According to DFT-r2SCAN, tantalum (Ta) in Im-3m, no. 229 (relaxed [100] tensile loading at a fixed hydrostatic pressure of 4 GPa, with the pressurized crystal as the stress and strain reference) has a true stress σ at a tensile strain of 1% of 1.46 GPa, a true stress σ at a tensile strain of 2.5% of 3.71 GPa, a true stress σ at a tensile strain of 5% of 7.22 GPa, a true stress σ at a tensile strain of 7.5% of 9.75 GPa, a true stress σ at a tensile strain of 10% of 12.0 GPa and a true stress σ at a tensile strain of 12.5% of 13.6 GPa. At the DFT-PBEsol level, GaAs in F-43m (in tension along [210], other stresses relaxed) shows a true stress σ at a tensile strain of 1% of 0.98 GPa, a true stress σ at a tensile strain of 2.5% of 2.40 GPa, a true stress σ at a tensile strain of 5% of 4.64 GPa, a true stress σ at a tensile strain of 7.5% of 6.73 GPa, a true stress σ at a tensile strain of 10% of 8.56 GPa and a true stress σ at a tensile strain of 12.5% of 10.1 GPa. At the RPBE level, boron nitride (BN) in F-43m, no. 216 (under uniaxial tension along [110], all other stress components relaxed) (remark: past the first instability in r2SCAN) shows a true stress σ at a tensile strain of 15% of 74.4 GPa, a true stress σ at a tensile strain of 17.5% of 78.3 GPa, a true stress σ at a tensile strain of 20% of 80.1 GPa, a true stress σ at a tensile strain of 22.5% of 80.0 GPa and a true stress σ at a tensile strain of 25% of 78.4 GPa. According to DFT-r2SCAN, titanium disilicide (TiSi2) in Fddd, no. 70 (C54 cell with b < a < c, [011] tension with full relaxation of lateral and shear stresses) (remark: past the first instability in r2SCAN) has a true stress σ at a tensile strain of 12.5% of 26.2 GPa, a true stress σ at a tensile strain of 15% of 27.7 GPa, a true stress σ at a tensile strain of 17.5% of 28.4 GPa and a true stress σ at a tensile strain of 20% of 27.5 GPa. According to RPBE, NiAl in Pm-3m (under a constant hydrostatic pressure of 8 GPa, in tension along [100], other stresses relaxed, stress and strain counted from the hydrostatic state) has a true stress σ at a tensile strain of 1% of 1.04 GPa, a true stress σ at a tensile strain of 2.5% of 2.33 GPa, a true stress σ at a tensile strain of 5% of 4.06 GPa, a true stress σ at a tensile strain of 7.5% of 5.45 GPa, a true stress σ at a tensile strain of 10% of 6.69 GPa and a true stress σ at a tensile strain of 12.5% of 7.79 GPa. At the DFT-r2SCAN level, tungsten (W) in Im-3m, no. 229 (stretched along [111] with all other stress components relaxed to a constant 2 GPa hydrostatic tension, stress and strain in excess of their hydrostatic values) shows a true stress σ at a tensile strain of 1% of 3.85 GPa, a true stress σ at a tensile strain of 2.5% of 8.81 GPa, a true stress σ at a tensile strain of 5% of 15.5 GPa, a true stress σ at a tensile strain of 7.5% of 21.3 GPa, a true stress σ at a tensile strain of 10% of 25.3 GPa and a true stress σ at a tensile strain of 12.5% of 29.2 GPa. At the DFT-r2SCAN level, gallium nitride (GaN) in P6_3mc, no. 186 (wurtzite-type, uniaxial tension along [0001] superimposed on a constant 4 GPa hydrostatic pressure, other stresses relaxed, stress and strain excluding the hydrostatic preload) shows a true stress σ at a tensile strain of 15% of 39.5 GPa, a true stress σ at a tensile strain of 16.2% of 38.5 GPa and a true stress σ at a tensile strain of 17.5% of 37.0 GPa. According to DFT-r2SCAN, aluminum nitride (AlN) in P6_3mc, no. 186 (wurtzite phase, strained uniaxially along the (10-10) normal, zero transverse strain) has a true stress σ at a tensile strain of 18% of 47.1 GPa, a true stress σ at a tensile strain of 19.5% of 46.9 GPa and a true stress σ at a tensile strain of 21% of 44.2 GPa. At the DFT-PBEsol level, gallium oxide (Ga2O3) in C2/m, no. 12 (β-Ga2O3 structure, b < c < a, β = 104°, uniaxial tensile stress along [101]) shows a true stress σ at a tensile strain of 11.9% of 11.8 GPa, a true stress σ at a tensile strain of 12.2% of 11.7 GPa, a true stress σ at a tensile strain of 12.5% of 11.4 GPa, a true stress σ at a tensile strain of 12.8% of 11.1 GPa, a true stress σ at a tensile strain of 13.1% of 10.6 GPa and a true stress σ at a tensile strain of 13.8% of 9.62 GPa. According to RPBE, hafnium nitride (HfN) in Fm-3m, no. 225 (under uniaxial tension along [100], all other stress components relaxed) (remark: past the first instability in r2SCAN) has a true stress σ at a tensile strain of 8.8% of 24.9 GPa, a true stress σ at a tensile strain of 10% of 25.0 GPa, a true stress σ at a tensile strain of 12.5% of 24.8 GPa and a true stress σ at a tensile strain of 15% of 23.8 GPa. According to DFT-PBEsol, C in Fd-3m (in tension along [210], other stresses relaxed) has a true stress σ at a tensile strain of 1% of 10.9 GPa, a true stress σ at a tensile strain of 2.5% of 26.4 GPa, a true stress σ at a tensile strain of 5% of 49.8 GPa, a true stress σ at a tensile strain of 7.5% of 70.1 GPa, a true stress σ at a tensile strain of 10% of 87.4 GPa and a true stress σ at a tensile strain of 12.5% of 101.5 GPa. According to RPBE, cobalt disilicide (CoSi2) in Fm-3m, no. 225 (cubic fluorite phase, [100] tensile loading, zero lateral and shear stresses) (remark: past the first instability in r2SCAN) has a true stress σ at a tensile strain of 60% of 34.8 GPa, a true stress σ at a tensile strain of 62.5% of 34.6 GPa, a true stress σ at a tensile strain of 65% of 34.3 GPa and a true stress σ at a tensile strain of 67.5% of 34.0 GPa. According to RPBE, Mo in Im-3m (in tension along [110], other stresses relaxed) has a true stress σ at a tensile strain of 15% of 29.8 GPa, a true stress σ at a tensile strain of 17.5% of 33.0 GPa and a true stress σ at a tensile strain of 20% of 35.3 GPa. According to RPBE, silica (SiO2) in P3_121, no. 152 (trigonal α-quartz lattice, 1D strain along the (10-10) plane normal, transverse lattice vectors frozen) (remark: past the peak, where the crystal may have given way) has a true stress σ at a tensile strain of 31.5% of 40.2 GPa. According to DFT-PBEsol, nickel monosilicide (NiSi) in Pnma, no. 62 (MnP structure with b < a < c, under uniaxial tensile stress in the [110] direction) (remark: not well converged with the k-mesh, so an early peak may not be real) has a true stress σ at a tensile strain of 12.5% of 19.6 GPa, a true stress σ at a tensile strain of 12.8% of 19.3 GPa, a true stress σ at a tensile strain of 13.1% of 7.35 GPa, a true stress σ at a tensile strain of 13.8% of 6.00 GPa and a true stress σ at a tensile strain of 15% of 4.62 GPa. At the DFT-PBEsol level, an ordered alloy with Se on 1 of 16 Si sites in Si in Fd-3m (neutral Si15Se cell of symmetry F-43m, in tension along [111], other stresses relaxed) shows a true stress σ at a tensile strain of 1% of 1.10 GPa, a true stress σ at a tensile strain of 2.5% of 2.78 GPa, a true stress σ at a tensile strain of 5% of 5.85 GPa, a true stress σ at a tensile strain of 7.5% of 8.86 GPa, a true stress σ at a tensile strain of 10% of 11.5 GPa and a true stress σ at a tensile strain of 12.5% of 13.5 GPa.